First-principles data

Task: estimate the r2SCAN+rVV10 result for polar orthorhombic (Pca21) HfO2 with Ti on 6.25% of the cation sites ((111) thin film under -1% biaxial strain, one quasirandom Hf30Ti2O64 supercell).
Answer: mean Born effective charge of Ti 5.17 e, mean Born effective charge of Hf 5.23 e and mean Born effective charge of O -2.61 e